Computed values

hexagonal gallium(III) nitride, N vacancy complexed with a P substitutional on N, charge 0, spin 1/2, about Cs symmetry, nucleus: Ga with 3 N at 1.96 to 1.97 Å and 1 Ga at 2.65 Å, 3.2 Å from the atom with the most spin
functional: DD-PBE0 on HSE06 geometries
remark: the isotropic part lacks core polarization
isotropic hyperfine parameter a(⁶⁹Ga): 499 MHz
⁶⁹Ga anisotropic hyperfine parameter b (A∥ = a + 2b): 27.0 MHz

beta-Ga2O3 (C2/m), As on O's site, charge 0, spin 1/2, on the O site with 3 Ga at a mean 1.91 Å, about Cs symmetry, nucleus: Ga with 4 O at 1.84 to 1.87 Å, 3.02 Å from the atom with the most spin, mean of 2 alike
functional: HSE06 hybrid DFT
remark: this charge is never the stable one; the isotropic part lacks core polarization
isotropic hyperfine parameter a(⁶⁹Ga): -29.3 MHz
⁶⁹Ga anisotropic hyperfine parameter b (A∥ = a + 2b): 1.77 MHz